Simulation summary

Compound  System  Method  Remark  Initial-state O 1s core-level binding energy shift relative to the O average in the defect-free film [eV]  Defect-induced initial-state shift in the O 1s binding energy of the same atom [eV]
amorphous InGaZnO4 (cooled at 3 K/ps)  O atom (bonded to 2 In and 2 Zn; 3.80 Å from the defect) at an O vacancy holding two H (charge +2; as one H on metal and a hydroxyl; the missing O was bonded to 2 In, 1 Ga and 1 Zn; nearest metals Ga at 1.9 Å, Zn at 2.1 Å, In at 2.3 Å, In at 2.5 Å and Zn at 3.3 Å)  r2SCAN meta-GGA  not checked against measurements; a learned potential made the glass; without the cell's charged background, about 0.2 eV higher per unit of positive charge; with the core hole its sign may differ  -0.37  0.22